First-principles data

At the Meep, on r2SCAN level, the Mn-Pd compound Mn2Pd3 (I4/mmm) shows a contrast of the reticle's dense line/space pattern of 93.8 % and a reticle-induced offset in best focus between two pitches of 12.7 nm.
At the Meep, on r2SCAN level, PtSc2O4 (platinum scandium oxide) (I4/mmm) shows a contrast of the reticle's dense line/space pattern of 99.7 % and a reticle-induced offset in best focus between two pitches of 13.6 nm.
At the Meep, on r2SCAN+rVV10 level, Pd5ZnAl2 (Pbam) shows a contrast of the reticle's dense line/space pattern of 97.4 % and a reticle-induced offset in best focus between two pitches of 6.3 nm.
According to Meep, on r2SCAN, Er2NiGe (erbium nickel germanide) (P2_1/m) has a contrast of the reticle's dense line/space pattern of 94.9 % and a reticle-induced offset in best focus between two pitches of 6.6 nm.
At the Meep, on r2SCAN level, Al2Ti7O15 (aluminum titanium oxide) (C2/m) shows a contrast of the reticle's dense line/space pattern of 100 % and a reticle-induced offset in best focus between two pitches of 13.7 nm.
According to Meep, on r2SCAN, CaIn5O8 (calcium indium oxide) (F-43m) has a contrast of the reticle's dense line/space pattern of 99.6 % and a reticle-induced offset in best focus between two pitches of 14.3 nm.
According to Meep, on r2SCAN, the Co-Pd-Sn compound CoPdSn4 (P4/mmm) has a contrast of the reticle's dense line/space pattern of 92.4 % and a reticle-induced offset in best focus between two pitches of 13.4 nm.
At the Meep, on r2SCAN level, TaMnGe (P-62m) shows a contrast of the reticle's dense line/space pattern of 96.5 % and a reticle-induced offset in best focus between two pitches of 5.2 nm.